First-principles data

TiRhCuGa (F-43m), +2.4% biaxial strain in the (111) plane; r2SCAN+rVV10; density of states within about 0.2 eV of the Fermi level: 0.755 states/eV per atom; mean Fermi velocity: 3.009 10⁵ m/s; energy relative to the unstrained cell: 14.89 meV/atom; mean in-plane stress, positive in tension: 7.103 GPa
BiSbAlS4Br (#8), ε_biax = -0.8% in the (001) plane; r2SCAN+D3(BJ) (remark: without LO-TO splitting); highest zone-center phonon frequency: 364 cm⁻¹
AgLuS2 (#5); PET-OMat-S+D3(BJ) (machine-learned potential); formation energy: -1.4 eV per atom
copper germanium sulfide (#44); HSE12; volume: 19 Å³ per atom
Y2NiZn (P4/mmm), on the lattice of Y2AuZn; MACE-MPA-0 (machine-learned potential) (remark: without LO-TO splitting); highest zone-center phonon frequency: 129 cm⁻¹
MnBa2TeO6 (#225); HSE (remark: not the ground state); lowest optical phonon at the zone centre (negative if imaginary): 100.2 cm⁻¹
Nb3Ti (#123); PET-OMAD-S (machine-learned potential); elastic constant C44: 11.97 GPa; Poisson's ratio (Hill average): 0.442; longitudinal speed of sound in a polycrystal: 4.414 km/s; transverse speed of sound in a polycrystal: 1.421 km/s; elastic Debye temperature: 186.6 K [lab value: Ti0.25Nb0.75 (alloy, Im-3m): Debye temperature = 265 K (calorimetric, low-temperature specific heat)]
Cu2PS4 (#121); r2SCAN+D3(BJ)-ATM; volume: 19 Å³ per atom
AlSc2K3Sb3H3 (#146), at the lattice parameters of Rb3Sc2AlSb3H3; r²SCAN; lowest optical phonon at the zone centre (negative if imaginary): 32.36 cm⁻¹; mean electronic relative permittivity: 5.750; long-wavelength refractive index (mean over directions): 2.398
In2SSeTe (P21/m); DFT-LDA (remark: doubtful: it includes the strain energy of another functional's geometry); formation energy: -0.4 eV per atom
tricobalt nitride (#187); v2-sregTM; density of states within about 0.2 eV of the Fermi level: 0.628 states/eV per atom; mean Fermi velocity: 2.623 10⁵ m/s; spin polarisation near the Fermi level: -68.50 %; largest spin moment on one atom: 1.951 μB
CuYSe2 (#166); DFT-LDA; formation energy: -1.0 eV per atom
LiH2N (#113); HSE06+D3(BJ); formation energy: -0.6 eV per atom [lab value: LiH2N (I-4): formation enthalpy = -179.5 kJ/mol (single crystal, 298 K)]
Sc3RhAl3Si2 (P-62m); PBEsol+DMFT; largest lasting moment of a d shell in the paramagnet: 0.000 μB; largest instantaneous moment of a d shell: 1.139 μB; mass enhancement of the quasiparticles: 1.010
AgSiP (#160); GGA-PBEsol; computed smallest direct gap: 0.933 eV
Heusler SnRu2Zr, ε_biax = -0.5% in the (001) plane; MACE-MPA-0 (machine-learned potential); energy relative to the unstrained cell: 0.744 meV/atom; mean in-plane stress, positive in tension: -1.411 GPa